{"compound": "rhombohedral K2ClBr", "space_group": "#166", "method": "GW (G₀W₀@PBE)", "theoretical smallest direct gap [eV]": 7.285}
{"compound": "BiSbSe3", "system": "2D slab, +2% uniaxial strain along the shortest lattice vector, other dimensions fixed", "method": "HSE06@PBE", "theoretical smallest direct gap [eV]": 1.455}
{"compound": "tetragonal K3TaO8", "space_group": "#121", "system": "(001)-plane biaxial strain: -0.8%", "method": "SCAN", "theoretical smallest direct gap [eV]": 3.929}
{"compound": "rhombohedral InGaAl2O6", "space_group": "#146", "method": "HSE06@PBE", "theoretical smallest direct gap [eV]": 4.747}
{"compound": "SnGeSe4", "system": "2D slab, biaxially strained in plane by +2.4%", "method": "HSEsol", "theoretical smallest direct gap [eV]": 1.079}
{"compound": "Na3LiBr4", "space_group": "P-43m", "method": "DFT (LDA)", "theoretical smallest direct gap [eV]": 4.091}
{"compound": "monoclinic Rb3TaNb2O9", "space_group": "#8", "method": "HSE06@PBE", "theoretical smallest direct gap [eV]": 4.488}
{"compound": "trigonal ScYAl2O6", "space_group": "#164", "system": "(11-20)-plane biaxial strain: +1.6%", "method": "DFT (LDA)", "theoretical smallest direct gap [eV]": 4.057}
{"compound": "tetragonal SnGeO2", "space_group": "#129", "method": "PBE0@PBE", "theoretical smallest direct gap [eV]": 2.150}
{"compound": "trigonal Hf2GeO6", "space_group": "#164", "method": "PBE0@PBE", "theoretical smallest direct gap [eV]": 4.464}
{"compound": "monoclinic LaCuS2", "space_group": "#14", "system": "+2% [010] uniaxial strain, lateral dimensions fixed", "method": "MS2", "theoretical smallest direct gap [eV]": 1.377}
{"compound": "zinc blende AlP", "system": "at the lattice parameters of GaP", "method": "PBE0@PBE", "theoretical smallest direct gap [eV]": 5.204, "experimental value": "unstrained AlP (zincblende, F-43m): smallest direct gap = 3.62 eV (300 K, excitonic gap, photoluminescence)"}